Computed values

formula, space group, case, functional, remark, result
hollandite BaRu₆O₁₂ (100), "P4/n, No. 85", -, RPBE, -, E_ads(H) from RPBE -0.898 eV
Ti4NbN4, I4/m, (001) surface, RPBE, -, E_ads(H) from RPBE -0.433 eV
strontium ruthenium phosphide Sr₅Ru₁₉P₁₂, "P-62m, No. 189", (10-10) facet, RPBE, -, E_ads(H) from RPBE -0.526 eV
ordered Mg₀.₂₅Zn₀.₇₅O (010), "Pmn2₁, No. 31", -, RPBE, -, E_ads(H) from RPBE 0.22 eV
HfNi4As2, P42/mnm, (211) surface, RPBE, -, E_ads(H) from RPBE -0.44 eV; E_ads(N) from RPBE -0.07 eV; ΔE_H* − ΔE_N* (RPBE) -0.36 eV
intermetallic ZrNi₂Zn₃, "P6/mmm, No. 191", -, RPBE, -, E_ads(H) from RPBE -0.52 eV; energy of adsorption of CO (GGA-RPBE) -1.731 eV; difference in adsorption energy (H minus CO) calculated with the RPBE functional 1.21 eV
Cu3Au-type MnZn₃ (111), -, -, RPBE, -, E_ads(H) from RPBE 0.00 eV; energy of adsorption of OH (GGA-RPBE) -0.08 eV; difference in adsorption energy (H minus OH) calculated with the RPBE functional 0.08 eV
BiNiSe, P213, (100) surface, RPBE, -, E_ads(H) from RPBE 0.182 eV; energy of adsorption of CO (GGA-RPBE) -0.76 eV; difference in adsorption energy (H minus CO) calculated with the RPBE functional 0.94 eV
VAl8, I4/mmm, "(301) surface, slab: large", RPBE, relaxed again into space group Immm, E_ads(H) from RPBE -0.21 eV; E_ads(Cl) from RPBE -1.13 eV; ΔE_H* − ΔE_Cl* (RPBE) 0.92 eV
rhodium telluride Rh₃Te₈, "R-3, No. 148", (10-11) facet, RPBE, -, E_ads(H) from RPBE -0.17 eV; E_ads(O) from RPBE 1.69 eV; ΔE_H* − ΔE_O* (RPBE) -1.86 eV
titanium germanide Ti₃Ge₂, "P4/mbm, No. 127", (211) facet, RPBE, -, E_ads(H) from RPBE -1.12 eV; E_ads(Cl) from RPBE -2.39 eV; ΔE_H* − ΔE_Cl* (RPBE) 1.28 eV
potassium palladium phosphide K₂Pd₃P₂, "P2₁/c, No. 14", (011) facet, RPBE, relaxed again to an a axis 15% longer than its try's, E_ads(H) from RPBE -0.27 eV
Gd3Ni7B2, P63/mmc, (0001) surface, RPBE, -, E_ads(H) from RPBE -0.79 eV; E_ads(O) from RPBE -2.59 eV; ΔE_H* − ΔE_O* (RPBE) 1.80 eV
BaAu, Pnma, (001) surface, RPBE, relaxed again to a volume 8% larger than its try's, E_ads(H) from RPBE -0.093 eV; energy of adsorption of CO (GGA-RPBE) -0.37 eV; difference in adsorption energy (H minus CO) calculated with the RPBE functional 0.27 eV
B19 VPt (001), "Pmma, No. 51", -, RPBE, -, E_ads(H) from RPBE -0.45 eV; E_ads(S) from RPBE -1.963 eV; ΔE_H* − ΔE_S* (RPBE) 1.51 eV
ordered SrIn₀.₅Al₁.₅ (001), "Cm, No. 8", -, RPBE, -, E_ads(H) from RPBE -0.38 eV